Simulation summary

formula & case & method & remark & spin density integrated over the atom's Voronoi cell [electrons] \\
\hline
m-HfO$_{2}$ & pair made of substitutional N on the O site and substitutional Nb on the Hf site, charge +1, spin 1/2, on the O site with 3 Hf at a mean 2.08 Å, about C1 symmetry, nucleus: O with 3 Hf at 2.04 to 2.13 Å, 2.79 Å from the atom with the most spin & r2SCAN on HSE06 geometries & this charge is never the stable one & 0.028 \\